a-SiO2 with 4.1 OH/nm², reaction O-H* + Hf(NEtMe)4 → O-Hf(NEtMe)3* + HNEtMe (first ligand exchange), 1.45 nm² cell by RPBE//r2SCAN+rVV10 (remark: r2SCAN+rVV10 missed its lab check on barriers; a barrierless path may exist; a lower path may exist; one patch of a glass that a learned potential made) → activation barrier relative to the adsorbed state 0.20 eV, transition state energy with respect to the isolated reactants 0.69 eV, reverse barrier from the adsorbed products 0.77 eV, overall reaction barrier, maximum energy rise from any state to a subsequent state, including product desorption 0.69 eV